DFT results

r²SCAN gives interstitial F at the coincidence interface of Al-terminated θ-CuAl2(001) with Ti(0001) (one solute atom per 1.08 nm², with Ti strained 0.1% and -3.6% to fit a 3:15 surface-cell match at 15° rotation) (remark: not checked against measurements; an idealized interface, with no sites tried inside the Ti; the partner has distorted; may depend strongly on the coverage; the host has moments that may be an artifact; the interface was relaxed in a higher electronic state) a segregation energy from an interstitial site in bulk CuAl2 (negative if bound) (most stable site) of -0.66 eV.